Task: estimate the rev-vdW-DF2 result for Mo3Se4Te2 in P-6m2.
Answer: calculated minimum vertical band gap 0.738 eV